Crystal; Symmetry; Theory; Remark; E_form [eV per atom]
In3Al3N2As4; P3m1; rMS-RPBEl; -; -0.07
Ga₂Mg₆N; Fm3̄m, #225; PET-OMAD-S (machine-learned potential); -; -0.30
AlNO₄; P2₁, #4; SCAN; doubtful: it includes the strain energy of another functional's geometry; -1.12
NbOsP; F-43m; DFT (PBEsol); -; -0.40
SnSc₃O; Pm3̄m, #221; DFT (PBEsol); -; -1.63
IrNi₇Ta₄; C2/m, #12; DFT (PBEsol); -; -0.24
Sr2MgAlIn2; Cm; DFT (PBEsol); -; -0.36
Sn5SSe3Te; R3m; r²SCAN+SOC; doubtful: it includes the strain energy of another functional's geometry; -0.37
ZrSSe; P63mc; MS2; doubtful: it includes the strain energy of another functional's geometry; -1.58
H8PNF2; F-43m; RPA@r²SCAN; -; -0.61
SrPtSb2; Cmmm; HSE06 hybrid DFT; -; -0.86
Sn₂CaSr₅O₂; I4/mmm, #139; DFT-LDA; -; -1.74
AuZrMgLi; F4̄3m, #216; RPA@r²SCAN; -; -0.37
GaCuMg₂Sr; I4mm, #107; r2SCAN meta-GGA; -; -0.21
ScLa₂Cs₃S₆; Cm, #8; HSE06 hybrid DFT; -; -1.98
Al₂InSc₂N₅; R3m, #160; DFT (PBEsol); -; -1.23